DFT results

formula & symmetry & system & method & remark & result \\
\hline
BiSbTe₃ & No. 12 & neutral point defect Te_Sb, relative to the pure elements, supercell of 30 atoms & r²SCAN+D3(BJ) & doubtful: it includes the strain energy of another functional's geometry & formation energy 0.98 eV \\
NbMoSe₄ & No. 51 & two-dimensional (2D) nanosheet, 1L & PBE+D3(BJ) & - & average distance from each atom to its closest neighbor 2.554 angstrom; height difference Δz between the highest and lowest atoms 3.384 angstrom; lattice parameter a 3.364 angstrom; b-axis lattice constant 5.830 angstrom \\